Simulation summary

In2GaAl3P6 (P3m1), neutral In vacancy (site 2 of 2), 36-atom cell; PBEsol+SOC (remark: doubtful); net spin moment of the cell 1.001 μB
Mo1 Si1 Ta1 (Pnma); GGA-PBEsol; density of states within about 0.4 eV of the Fermi level 0.658 states/eV per atom
Ta1 Zn3 (P63/mmc), Nb replacing Ta (site 2 of 2), site fraction 1/12; GGA-PBEsol; substitution energy -0.37 eV
Ga3 Ni1 Pt4 Sr2 (P-4m2), neutral native Ni interstitial, supercell of 30 atoms; GGA-PBEsol; density of states within about 0.4 eV of the Fermi level 0.560 states/eV per atom
Mg6 N1 Sb2 (Fm-3m); PET-MAD-S 1.6 (machine-learned potential); bulk modulus 56 GPa
ordered Mg0.75Hg0.25S (Cmmm); GGA-PBEsol; calculated gap between filled and empty levels 0.168 eV
B1 C3 K2 N3(010) surface (Fdd2), thickness t = 13.3 Å; r2SCAN+rVV10; ionization potential 3.89 eV
Ag1 Au1 In1 Y1 (Imm2); r²SCAN; density of states within about 0.4 eV of the Fermi level 0.350 states/eV per atom; shear modulus (Hill average) 24.42 GPa; Young's modulus (Hill average) 67.42 GPa; Poisson's ratio (Hill average) 0.381; longitudinal speed of sound in a polycrystal 3.543 km/s; transverse speed of sound in a polycrystal 1.555 km/s